Calculated properties

Calculations on Cs2CeAg2Te4 (cesium cerium silver telluride) (space group C2/m) with r²SCAN+rVV10 yield a mean Bader charge (Cs) of 0.76 e, a mean Bader charge (Ag) of 0.10 e, a mean Bader charge (Ce) of 1.70 e and a mean Bader charge (Te) of -0.85 e.